First-principles data

| Crystal | Case | Functional | Remark | ¹⁷O quadrupole coupling constant (C_Q) [MHz] |
|---|---|---|---|---|
| a-InGaZnO4 model prepared by cooling at 3 K/ps | O atom (bonded to 1 In, 1 Ga and 1 Zn; to 2 Ga and 1 Zn without the defect; 2.72 Å from the defect) at an O vacancy holding two H (charge +2; as one H on metal and a hydroxyl; the missing O was bonded to 1 In, 1 Ga and 1 Zn; nearest metals In at 2.0 Å, Ga at 2.0 Å, Zn at 2.5 Å, Zn at 2.9 Å and Ga at 2.9 Å) | LAK on r2SCAN geometries | such values missed their lab check; a learned potential made the glass | 5.31 |